Computed values

compound; symmetry; theory; first-neighbor distance r(S–S) [Å]; NN Ru–S separation [Å]; NN Rh–S separation [Å]
monoclinic RhRuS₄; P2₁/c; r2SCAN meta-GGA; 2.16; 2.35; 2.39